Calculated properties

Compound  Symmetry  Case  Method  Remark  Result
SbAs3N4O4  P1  -  DFT (LDA)  -  harmonic mean of the directional hole effective masses 1.883 m_0
PbLiP  P4/nmm  -  HSE12  -  computed energy gap 0.66 eV
Ag2Zr2Ca  I4/mmm  -  PET-OMAD-S (machine-learned potential)  -  atomic volume 23.2 Å^3/atom
TiP  Fm-3m  using the AlP cell parameters  DFT (LDA)  without LO-TO splitting  maximum zone-center phonon frequency (no LO-TO splitting) 325 cm-1